Simulation summary

At the DFT-r2SCAN level, an In atom (neighbours O at 2.05, 2.07, 2.08, 2.10 and 2.30 Å; nearest metal In at 3.39 Å; 5.14 Å from the defect) at an O vacancy (charge +1; the missing O was bonded to 2 In and 1 Ga; nearest metals In at 1.9 Å, In at 2.0 Å, Ga at 2.1 Å, Ga at 2.9 Å and In at 3.5 Å) in reduced-density amorphous InGaZnO4 (ρ = 5.24 g cm⁻³) (remark: not checked against measurements; a learned potential made the glass; this method's Ga and In couplings were 30 to 70% too small in two measured radicals; the isotropic part lacks core polarization; this form is never the stable one in HSE06) shows an a_iso(¹¹⁵In) of 75.8 MHz, a principal hyperfine parameter Aii of ¹¹⁵In (smallest in magnitude) of 72.1 MHz, a principal value of A(¹¹⁵In) with the second-largest magnitude of 72.7 MHz and a ¹¹⁵In HFCC (largest-magnitude principal component) of 82.8 MHz.